HSE gives Al3 Mo2 (I4/mmm) ((001) biaxial strain, ε = -1.2%) an electronic density of states near the Fermi level (within about 0.2 eV) of 0.333 states/eV per atom, a strain energy Es of 4.464 meV/atom and an average in-plane stress (σxx + σyy)/2 (tensile > 0) of -3.820 GPa. OFR2 gives BaNbAs2 (R-3m) an electronic density of states near the Fermi level (within about 0.2 eV) of 0.696 states/eV per atom and an average electron speed at the Fermi level of 3.186 10⁵ m/s.